{"formula": "non-crystalline In–Ga–Zn oxide with [In]:[Ga]:[Zn] = 3:1:1", "case": "In atom (bonded to 5 O and 1 H; to 5 O without the defect; 1.87 Å from the defect) at interstitial H (charge -1; as H on metal; nearest metals Zn at 1.6 Å, In at 1.9 Å, In at 2.3 Å, Zn at 3.0 Å and Zn at 3.5 Å)", "xc": "r2SCAN meta-GGA", "remark": "such values missed their lab check, which had only other elements; a learned potential made the glass; usually not the lowest form at this charge", "quadrupole coupling C_Q of ¹¹⁵In [MHz]": -112, "field-gradient asymmetry η": 0.83}
{"formula": "In-Ga-O in the amorphous phase (In:Ga at. ratio 2:1)", "case": "In atom (bonded to 6 O; 3.38 Å from the defect) at interstitial H (charge +1; as a hydroxyl; nearest metals Ga at 2.3 Å, In at 2.4 Å, Ga at 2.6 Å, In at 3.0 Å and In at 3.4 Å)", "xc": "HSE06 on r2SCAN geometries", "remark": "such values missed their lab check, which had only other elements; a learned potential made the glass", "quadrupole coupling C_Q of ¹¹⁵In [MHz]": 354}